crystal  space group  system  theory  remark  result
Y₄Si₂O₇S₃  No. 141  free holes  DFT-HSE06  -  peak τ-scaled power factor σS²/τ at room temperature 3.5 ×10¹⁰ W/(m K² s); peak τ-scaled power factor σS²/τ at 600 K 6.4 ×10¹⁰ W/(m K² s); peak τ-scaled power factor σS²/τ at 900 K 7.6 ×10¹⁰ W/(m K² s)
BaSi(PO₄)₂  No. 12  praseodymium-for-barium substitution  r2SCAN with HSE06 band edges  -  emission linewidth at room temperature for hole capture by the 0 charge state 0.63 eV
LiPb₂MnO₆  No. 146  -  DFT-r2SCAN  -  magnon stiffness 336 meV Å²; exchange stiffness 2.5 pJ/m
Pt₂CuB  No. 63  -  DFT-r2SCAN  -  main component Vzz of the EFG tensor at Pt -10.9 ×10²¹ V/m²; quadrupole asymmetry parameter for platinum 0.94
Pt₂AuZn₃  No. 123  -  DFT-r2SCAN  -  main component Vzz of the EFG tensor at Pt 16.1 ×10²¹ V/m²; quadrupole asymmetry parameter for platinum 0.00; main component Vzz of the EFG tensor at Au 11.1 ×10²¹ V/m²; quadrupole asymmetry parameter for gold 0.00; absolute value of eQV_zz/h at the gold nucleus 146 MHz; highest Au NQR frequency 73.2 MHz
ScRhPtCu  Pmmm  -  DFT-r2SCAN  -  main component Vzz of the EFG tensor at Pt -15.9 ×10²¹ V/m²; quadrupole asymmetry parameter for platinum 0.73
ReOBr₄  No. 87  -  r2SCAN+rVV10  -  lowest plasmon energy ħω_pl 2.45 eV; width of the transparency window above the plasmon 0.00 eV; visible light transmission (VLT) through a 10 nm film 52 %
MnNiRhPt  No. 47  -  r2SCAN + spin-orbit coupling  -  μ_orb of Mn (spins ∥ b) 0.033 μB; μ_orb of Ni (spins ∥ b) 0.048 μB; μ_orb of Rh (spins ∥ b) 0.031 μB; μ_orb of Pt (spins ∥ b) 0.049 μB; orbital magnetic moment of manganese with spins along the a axis 0.026 μB
C₃₀H₃₀N₆O₄  No. 2  -  r2SCAN+rVV10 shifted to the HSE06 gap  -  589 nm refractive index 1.21
MnSc₃N₄  No. 65  -  r2SCAN + spin-orbit coupling  -  orbital moment per Mn atom (M ∥ c) -0.011 μB; orbital magnetic moment of manganese with spins along the a axis -0.010 μB
Li2GeF6  P42/mnm  Sb on Ge's site, in the growth that favours it most  r2SCAN with HSE06 band edges  -  energy of formation for net charge 0 with the electron chemical potential at the VBM 1.33 eV
Lu₆IrO₁₂  No. 148  Ir-193 Moessbauer spectrometry  DFT-r2SCAN  -  quadrupole splitting ΔEQ of Ir 1.28 mm/s; main component Vzz of the EFG tensor at Ir 8.30 ×10²¹ V/m²; quadrupole asymmetry parameter for iridium 0.01
Ca2Au2Ga  Immm  -  DFT-r2SCAN  -  absolute value of eQV_zz/h at the gold nucleus 349 MHz; highest Au NQR frequency 177 MHz
Y₂Co  No. 12  -  DFT-r2SCAN  -  mean spins by Hirshfeld partitioning (Co) 1.15 μB
PbCrTcO₆  No. 149  -  r2SCAN shifted to the HSE06 gap  -  direct contribution to the absorption coefficient at 589 nm 21 per μm
W₂MoTe₄Se₂  No. 156  free holes  r2SCAN + spin-orbit coupling  The undoped crystal's own electrons and holes change the coefficient by 10 μV/K or more up to 10¹⁸ per cm³ at 300 K, up to 10¹⁹ at 600 K and up to 10²⁰ at 900 K, and the second set's often at heavier doping and lower temperature too. Those values, of which some even have their sign reversed, hang on the gap, and on giving electrons and holes the same relaxation time. r2SCAN usually makes a gap too narrow. HSE06 gives these bands a gap of 0.38 eV  peak τ-scaled power factor σS²/τ at room temperature 2.4 ×10¹⁰ W/(m K² s); peak τ-scaled power factor σS²/τ at 600 K 5.6 ×10¹⁰ W/(m K² s); peak τ-scaled power factor σS²/τ at 900 K 13 ×10¹⁰ W/(m K² s)